{"formula": "the reaction Ir(acac)2* + O* → Ir(CH3C(O)CC(CH3)O)(acac)* + OH* on Ir(211)", "case": "acac: acetylacetonate", "xc": "harmonic transition-state theory on RPBE//rev-vdW-DF2", "remark": "the barrier may be too low, as DFT didn't follow the whole path; the barrier may be far too high, as the path may not begin at the reactant's lowest pose", "log10 of the forward rate coefficient in s⁻¹ per surface site at 200 °C, for unit coverages of the reactants": -9.4, "log10 of the forward rate coefficient in s⁻¹ per surface site at 300 °C, for unit coverages of the reactants": -5.5, "log10 of the forward rate coefficient in s⁻¹ per surface site at 400 °C, for unit coverages of the reactants": -2.8, "300 °C reverse rate constant per site at unit coverages, log10(k/s⁻¹)": -10.3}